Simulation summary

| Compound | Symmetry | Case | Method | Calculated direct band gap [eV] |
|---|---|---|---|---|
| CdZn4S3Se2 | I-4m2 | (100) surface, 7.8 Å film | HSE06 | 2.654 |
| CsO2Cl | Cmcm | (100) surface, 9.7 Å film | HSE06 | 4.237 |
| K2S2O5 | P21/m | - | HISS | 5.600 |
| Sr$_{2}$SiF$_{8}$(0 0 1) | C2/m | 4.4 Å thick | sX-LDA | 8.605 |